Computed values

compound & space group & case & functional & remark & isotropic ⁷⁵As hyperfine coupling a [MHz] & axial ⁷⁵As hyperfine coupling b (A∥ = a + 2b) [MHz] \\
\hline
zinc-blende GaAs & F-43m & interstitial Ta, charge +1, spin 1, about C3v symmetry, nucleus: As with 4 Ga at 2.47 to 2.55 Å and 1 Ta at 2.83 Å, 2.83 Å from the atom with the most spin, mean of 3 alike & PBEsol on HSE06 geometries & the isotropic part lacks core polarization; in a test radical the isotropic part was over 25% off the all-electron value & -2.86 & 15.8 \\